Computed values

## hexagonal WS₂ in P6₃/mmc, ε_[11-20] = +1%, uniaxial
PBEsol results
remark: doubtful: it includes the strain energy of another functional's geometry
energy relative to the unstrained cell: 1.841 meV/atom

## triclinic CrPt₂CoO₄ in P-1, biaxially strained by +1.6% in the (010) plane
PET-OMat-S (machine-learned potential) results
energy relative to the unstrained cell: 7.115 meV/atom
mean in-plane stress, positive in tension: 6.249 GPa

## Hf2Zr3N5 in R-3m, +1% uniaxial strain along [010]
PET-OMAD-S (machine-learned potential) results
energy relative to the unstrained cell: 1.132 meV/atom
uniaxial stress, positive in tension: 3.098 GPa

## orthorhombic Ba₂SrTi₃O₉ in Amm2, biaxially strained by +2.4% in the (001) plane
MACE-MPA-0+D3(BJ) (machine-learned potential) results
energy relative to the unstrained cell: 14.76 meV/atom
mean in-plane stress, positive in tension: 7.348 GPa

## β-quartz SiO₂, ε_[1-100] = +1.5%, uniaxial
r2SCAN+D3(BJ) results
energy relative to the unstrained cell: 1.149 meV/atom
uniaxial stress, positive in tension: 2.027 GPa

## monoclinic Nb₄AsP₃ in C2, +1.5% [001]/[010] shear strain
r2SCAN results
energy relative to the unstrained cell: 1.183 meV/atom
shear stress: 1.579 GPa

## orthorhombic MgZnO₂ in Cmmm, biaxially strained by -0.8% in the (001) plane
PBE results
energy relative to the unstrained cell: 0.664 meV/atom
mean in-plane stress, positive in tension: -1.043 GPa

## tetragonal Al₃PAs₂ in I-4m2, ε_[100] = +0.75%, uniaxial
PBEsol results
energy relative to the unstrained cell: 0.400 meV/atom
uniaxial stress, positive in tension: 0.810 GPa

## Mg2SnGeO6 in Cm, +1.6% biaxial strain in the (100) plane
PBEsol results
energy relative to the unstrained cell: 3.365 meV/atom
mean in-plane stress, positive in tension: 3.026 GPa

## MnFe2Co2Ni7 in Pmmm, -3% biaxial strain in the (001) plane
PET-OMat-S (machine-learned potential) results
energy relative to the unstrained cell: 14.96 meV/atom
mean in-plane stress, positive in tension: -7.828 GPa

## orthorhombic TaNbO₄ in Pmmm, ε_[010] = +2.4%, uniaxial
r2SCAN results
remark: doubtful
energy relative to the unstrained cell: 9.713 meV/atom

## Sn₂NBr, free-standing 2D crystal, in-plane uniaxial ε = +1.6%, ⊥ shortest lattice translation, other dimensions kept constant
PBE results
energy relative to the unstrained cell: 0.486 meV/atom
uniaxial stress, positive in tension: 0.600 N/m

## monoclinic Li₂HfWO₆ in C2, ε_[001] = +1.6%, uniaxial
PBE results
energy relative to the unstrained cell: 0.670 meV/atom
uniaxial stress, positive in tension: 1.522 GPa

## rhombohedral LiAgCl₂ in R-3m, uniaxial strain ∥ [1-100]: +1.6%, transverse dimensions constant
optB88-vdW results
energy relative to the unstrained cell: 0.743 meV/atom
uniaxial stress, positive in tension: 0.758 GPa

## trigonal GaAlNP in P3m1, biaxially strained by -2% in the (10-10) plane
PBEsol results
energy relative to the unstrained cell: 8.299 meV/atom
mean in-plane stress, positive in tension: -4.414 GPa

## rhombohedral LaBiAl₂O₆ in R32, biaxially strained by +2% in the (0001) plane
MACE-MPA-0 (machine-learned potential) results
energy relative to the unstrained cell: 10.95 meV/atom
mean in-plane stress, positive in tension: 7.593 GPa

## zinc-blende ZnS, biaxially strained by +1.2% in the (001) plane
PET-OMat-S+D3(BJ) (machine-learned potential) results
energy relative to the unstrained cell: 1.497 meV/atom
mean in-plane stress, positive in tension: 1.047 GPa

## wurtzite BP, biaxially strained by +2% in the (0001) plane
PET-OMat-S+D3(BJ) (machine-learned potential) results
energy relative to the unstrained cell: 12.71 meV/atom
mean in-plane stress, positive in tension: 8.579 GPa

## hexagonal Hf₂S in P6₃/mmc, biaxially strained by +0.75% in the (11-20) plane
PET-MAD-S 1.6 (machine-learned potential) results
energy relative to the unstrained cell: 1.715 meV/atom
mean in-plane stress, positive in tension: 1.812 GPa

## orthorhombic Ti₂CN in Cmmm, +1.2% [001]/[100] shear strain
MACE-MPA-0 (machine-learned potential) results
energy relative to the unstrained cell: 0.914 meV/atom
shear stress: 2.480 GPa

## wurtzite ZnO, uniaxial strain ∥ [11-20]: +1.5%, transverse dimensions constant
PBE+D3 results
energy relative to the unstrained cell: 1.757 meV/atom
uniaxial stress, positive in tension: 2.949 GPa

## rhombohedral SnSiGe₂ in R3m, biaxially strained by +1% in the (0001) plane
GFN1-xTB (tight binding) results
energy relative to the unstrained cell: 1.830 meV/atom
mean in-plane stress, positive in tension: 1.169 GPa

## Fe3Co2Ni in Cmmm, +0.75% biaxial strain in the (010) plane
EAM (force field) results
remark: doubtful: it relaxed to a cell whose proportions differ from the given one's by over 8%
energy relative to the unstrained cell: 1.267 meV/atom
mean in-plane stress, positive in tension: 2.321 GPa

## tetragonal Mo₃P in I-42m, ε_[001] = -0.75%, uniaxial
PBE results
remark: doubtful: it includes the strain energy of another functional's geometry
energy relative to the unstrained cell: 3.331 meV/atom

## orthorhombic WCr₃O₈ in Cmmm, +1.6% biaxial strain in (001), no Poisson relaxation
PBEsol results
remark: doubtful
energy relative to the unstrained cell: 7.481 meV/atom

## triclinic Al₂TaNbN₄O₂ in P1, ε_[100] = -2.4%, uniaxial
PET-OMat-S (machine-learned potential) results
energy relative to the unstrained cell: 2.793 meV/atom
uniaxial stress, positive in tension: -2.165 GPa

## trigonal Cd₂AsBr in P3m1, biaxially strained by -0.5% in the (0001) plane
PBE results
energy relative to the unstrained cell: 0.419 meV/atom
mean in-plane stress, positive in tension: -0.390 GPa

## HfZr3Se8 in P-3m1, +1.5% biaxial strain in the (0001) plane, other dimensions held
PBE+D3(BJ) results
energy relative to the unstrained cell: 4.494 meV/atom
mean in-plane stress, positive in tension: 1.964 GPa

## orthorhombic perovskite BaTiO₃, +2% biaxial strain in (100), no Poisson relaxation
PET-OMAD-S (machine-learned potential) results
energy relative to the unstrained cell: 6.361 meV/atom
mean in-plane stress, positive in tension: 3.745 GPa

## tetragonal NbO₂ in I4₁/amd, ε_[001] = +3%, uniaxial
MACE-MPA-0 (machine-learned potential) results
energy relative to the unstrained cell: 6.105 meV/atom
uniaxial stress, positive in tension: 5.263 GPa

## cubic GaAl₃N₄ in P-43m, biaxially strained by -1% in the (001) plane
PBEsol results
energy relative to the unstrained cell: 1.875 meV/atom
mean in-plane stress, positive in tension: -2.817 GPa

## monoclinic RuNiSi₂ in P2₁, biaxially strained by -1% in the (001) plane
MACE-MPA-0 (machine-learned potential) results
energy relative to the unstrained cell: 2.346 meV/atom
mean in-plane stress, positive in tension: -3.146 GPa